Calculations on an O atom (bonded to 2 Ga and 1 Zn at 1.82 to 2.03 Å) in amorphous Ga-Zn oxide (Ga:Zn = 2:1) (defect-free, quenched sample 7) with LAK on r2SCAN geometries (remark: such values missed their lab check; a learned potential made the glass) yield a ¹⁷O QCC (C_Q) of 4.89 MHz.
With r2SCAN, we obtain for near-interface V_O in a HfO<sub>2</sub>/SiO<sub>2</sub>/Si(110) heterostructure (0.5 Å into the amorphous SiO2 from interface 1, the upper (110) face of Si against SiO2, total charge 0, reaction: Si-Si + HF → Si-F + H-Si) (remark: one path at one site in one model; not checked against measurements) an E<sub>a</sub> (forward) of 0.22 eV, a reverse energy barrier of 2.56 eV and a reaction energy of -2.33 eV.
With r2SCAN on HSE06 geometries, we obtain for Pd replacing Si (Pd<sub>Si</sub>) in 4H-CSi (4H polytype, charge 0, spin 1, on the hexagonal site of Si, about Cs symmetry, nucleus: C with 3 Si at 1.86 to 1.89 Å and 1 Pd at 2.03 Å, 2.03 Å from the atom with the most spin, mean of 2 alike) (remark: the ground state is unsure) a Voronoi atomic spin population ρ of 0.128 electrons.
With HSE06, we obtain for a defect pair of an O monovacancy and C replacing O (V<sub>O</sub>–C<sub>O</sub>) in β-Ga<sub>2</sub>O<sub>3</sub> (space group C2/m) (on O bonded to 3 Ga at 1.91 Å on average and O bonded to 4 Ga at 2.01 Å on average, magnetization 1 μB per cell at charge -1 and 0 μB per cell at charge -2, not the lowest-energy form at charge -2) (remark: one charge is never the lowest (negative U); the host also self-traps holes; such values missed their lab check) an emission FWHM at 0 K for hole capture in charge state -2 of 0.48 eV.
Calculations on a defect pair of Si replacing Ga and Mn replacing Ga (Si<sub>Ga</sub>–Mn<sub>Ga</sub>) in wurtzite GaN (space group P6<sub>3</sub>mc) (charge +1, spin 2, about Cs symmetry, nucleus: Ga with 4 N at 1.94 to 1.96 Å, 3.16 Å from the atom with the most spin, mean of 2 alike) with DD-PBE0 on HSE06 geometries yield a ⁶⁹Ga quadrupolar coupling constant C<sub>Q</sub> of 3.29 MHz and a Voronoi atomic spin population ρ of 0.010 electrons.
Calculations on an O atom (bonded to 3 In; 1.93 Å from the defect) at interstitial H (charge -1; as a hydroxyl; nearest metals Zn at 2.4 Å, Zn at 2.5 Å, In at 2.7 Å, In at 2.8 Å and In at 3.0 Å) in amorphous indium-zinc oxide (2:1 In:Zn) with LAK on r2SCAN geometries (remark: such values missed their lab check; a learned potential made the glass; metals trap two of the electrons, and in HSE06 such forms are almost never as stable as charge +1; includes a lasting rearrangement of the glass) yield a ¹⁷O QCC (C_Q) of 3.04 MHz.
With HSE06, we obtain for As on Ge's site next to Ga on Ge's site in rutile GeO2 (space group P42/mnm) (in its lowest form at each charge) (remark: not checked against measurements) a change in defect formation energy at -1.5% volumetric strain under hydrostatic deformation, charge state 0 of 33 meV, a change in defect formation energy at +1.5% volumetric strain under hydrostatic deformation, charge state 0 of -35 meV, a strain-induced shift in formation energy under -2% in-plane biaxial strain on (001), charge state q = 0 of 50 meV, a strain-induced shift in formation energy under +2% in-plane biaxial strain on (001), charge state q = 0 of -61 meV, a ΔE<sub>f</sub> (q = 0) at -1% strain under uniaxial stress along [100] of 7 meV and a ΔE<sub>f</sub> (q = 0) at +1% strain under uniaxial stress along [100] of -8 meV.
Calculations on an interstitial F atom (F<sub>i</sub>) in monoclinic BiSbTe<sub>3</sub> (space group P2/m) (alloy with ordered site occupancies) with HSE06 (remark: a lower state may be missing; this method missed its lab check) yield a highest thermodynamically stable charge state of 1 e and a minimum stable charge q<sub>min</sub> of -1 e.